crystal  space group  case  functional  result
(001) Ge6TaZr2 surface  No. 21  20.8 Å film  DFT-r2SCAN  average nearest-neighbor distance 2.720 Å; geometric slab thickness excluding atomic radii 18.61 Å; shortest interatomic contact 2.688 Å
(110) GePd5RuSi2 surface  No. 38  3.5 Å film  DFT-r2SCAN  average nearest-neighbor distance 2.356 Å; geometric slab thickness excluding atomic radii 2.693 Å; shortest interatomic contact 2.254 Å
(110) HfRhScZn surface  No. 99  6.9 Å film  DFT-r2SCAN  average nearest-neighbor distance 2.732 Å; geometric slab thickness excluding atomic radii 4.778 Å; shortest interatomic contact 2.613 Å
In3Se4  No. 166  free-standing 2D crystal, 1 layer  r²SCAN+D3(BJ)  average nearest-neighbor distance 2.724 Å; z_max − z_min of the atomic positions 9.755 Å; lattice parameter a 3.988 Å
(010) Cd2Mg2STe3 surface  No. 8  6.7 Å film  DFT-HSE06  average nearest-neighbor distance 2.612 Å; geometric slab thickness excluding atomic radii 5.022 Å; shortest interatomic contact 2.434 Å
(110) cubic Li2S surface  -  16.0 Å film  DFT-PBEsol  average nearest-neighbor distance 2.418 Å; geometric slab thickness excluding atomic radii 13.93 Å; shortest interatomic contact 2.371 Å
MnSeTe  P3m1  sheet, 2 layers  rVV10  average nearest-neighbor distance 2.579 Å; z_max − z_min of the atomic positions 9.056 Å; average interlayer spacing 6.049 Å
(11-20) Al6CuPt3 surface  No. 156  8.4 Å film  DFT-r2SCAN  average nearest-neighbor distance 2.490 Å; geometric slab thickness excluding atomic radii 6.408 Å; shortest interatomic contact 2.437 Å